With LAK on r²SCAN geometries, we obtain for a Zn atom (bonded to 5 O; to 4 O without the defect; 3.77 Å from the defect) at an O vacancy (charge 0; the missing O was bonded to 2 Ga and 1 Zn; nearest metals Zn at 1.4 Å, Ga at 1.6 Å, Ga at 2.6 Å, Ga at 3.2 Å and Zn at 3.5 Å) in amorphous InGaZnO$_4$ quenched at 3 K/ps (remark: such values missed their lab check; a learned potential made the glass) a quadrupole coupling C_Q of ⁶⁷Zn of -23.6 MHz.
With HSE06 on r²SCAN geometries, we obtain for a Zn atom (bonded to 4 O at 1.94 to 2.04 Å) in gallium zinc oxide (amorphous, 1 Ga per 5 Zn) (defect-free, quenched sample 1) (remark: such values missed their lab check; a learned potential made the glass) a quadrupole coupling C_Q of ⁶⁷Zn of 13.3 MHz.
With r²SCAN with semicore states, we obtain for a Zn atom (bonded to 5 O at 2.05 to 2.14 Å) in amorphous In-Ga-Zn-O (In:Ga:Zn = 1:3:2) (defect-free, quenched sample 3) (remark: such values missed their lab check; a learned potential made the glass) a quadrupole coupling C_Q of ⁶⁷Zn of 19.4 MHz.